Calculated properties

* polar orthorhombic HfO₂ (space group 29) with cation-site Gd at 6.25% and compensating O vacancies on 1.56% of the O sublattice, zero stress, single Hf₃₀Gd₂O₆₃ SQS, homogeneous polarization switching via Pbcm, O ions crossing the cation planes: r2SCAN+rVV10 (remark: this method missed its lab check; real films switch at far lower fields) intrinsic coercive field from the path's steepest slope (forward) 18.3 MV/cm, intrinsic coercive field from the path's steepest slope (backward) 17.9 MV/cm
* initially clean Ni(100) after adsorption of 4.2 H atoms per nm², removal of one surface atom as Ni(g), periodic surface cell, 0.96 nm² in area: RPBE//r2SCAN+rVV10 (remark: not checked against measurements; a rebuilt layer, which a real surface needn't reach; an upper bound; its electronic state is in doubt) removal energy (at the easiest site found, with any ligands taken from the surface) 4.99 eV
* Σ25[001](710) STGB in BCC W: RPBE (remark: not checked against measurements) work of separation 5.47 J/m²
* a-SiO₂ slab with 4.1 surface OH per nm², dichlorobis(cyclopentadienyl)hafnium adsorbed on a full inhibitor layer of acetic acid (bound by AcOH + OH* → C2H3O2* + H2O; 3.4 per nm²), 1.45 nm² of surface per supercell: optB88-vdW//r2SCAN+rVV10 (remark: not checked against measurements; one patch of a glass that a learned potential made; the slab has a lower form) molecular adsorption energy (negative if bound) -1.17 eV
* gas-phase reaction SiI3N(C(CH3)(NCH3))(CH3) → SiI2N(C(CH3)(NCH3))(CH3) + I: a collision-limit estimate on ωB97M(2)//PBE0-D3(BJ) with Lindemann falloff (remark: not checked against measurements) log10 of an upper bound on the rate constant in s⁻¹ (300 °C, in 100 Pa of N2) -7.4
* slab of hexagonal wurtzite GaN(0001) in contact on both sides with the (0001) surface of short-circuited titanium electrodes, 8 cation planes thick, hcp Ti strained to fit the film, single domain: PBEsol with a finer k-mesh on r2SCAN+rVV10 geometries (remark: the same calculation in r2SCAN+rVV10 missed its lab check; an electrode reconstructed; an interface reacted; carriers spilled into the film in r2SCAN+rVV10, so barriers and fields reflect a pinned band edge, not the interface; includes any change in the interface's bonding) change in the electron barrier on polarization switching (pointing away from the electrode minus toward it) -1.16 eV
* the gas-phase ion-pair formation e⁻ + GaMe3(CO) → GaMe3⁻ + CO⁺ + e⁻: B2GP-PLYP-D3(BJ)//ωB97X-D3(BJ) (remark: not checked against measurements) thermochemical threshold energy at 0 K 14.40 eV
* H/Si(110) at a coverage of one H on every top-layer Si atom, etch step F2(g) → F (on the site's neighbour H) + F (on the site's own Si), with the surface's Si-H parted, which frees HF (the first reaction of F2 near the Si-Si back bond of (*Si)(*SiH)2SiH), simulation box with 1.25 nm² in-plane area: HSE06-D3(BJ)//r2SCAN+rVV10 (remark: its k-points omit Γ, so the gap may be too wide) calculated gap of the thin slab with its surface states (before the step) 2.51 eV, highest occupied level of the slab (before the step, relative to vacuum) -5.54 eV, lowest unoccupied level of the slab (before the step, relative to vacuum) -3.03 eV, calculated gap of the thin slab with its surface states (with the products adsorbed) 2.51 eV
* Re(0001) with 8.6 F per nm² on its terrace, etch step *ReF5 + *F → ReF6(g) (the Re is an adatom, and takes F from the terrace), 1.05 nm² cell: r2SCAN+rVV10 Bader charge of the reacting F atom at the transition state -0.65 e
* reaction C2H6* → 2 CH3* on Si/Ti-terminated C54-TiSi2(131) (axes a < b < c): optB88-vdW//rev-vdW-DF2 (remark: not checked against measurements) reaction energy (each species adsorbed separately) 0.13 eV
* amorphous carbon-doped silicon oxide (SiCOH) with a methyl/Si molar ratio of one third (represented by Si₃₀C₁₀O₅₅H₃₀), one HF molecule, at one supercell's bottleneck, with a closest H–O contact of 2.01 Å and its centre 2.55 Å from the nearest atom of the empty host: r2SCAN on r2SCAN+rVV10 geometries (remark: not checked against measurements; the glass is a bond-switching model; a lower path may be missing) barrier to permeation (highest point of the easiest path through the glass, relative to the free gas) -0.11 eV, barrier to diffusion (highest point of the easiest path through the glass, relative to the lowest site) 0.36 eV
* P at the Σ5 (001) twist grain boundary in bcc Mo, 1.01 solute atoms per nm²: DFT-r2SCAN (remark: this method missed its lab check) segregation energy from its most stable site in bulk Mo (negative if bound) (most stable site) -1.78 eV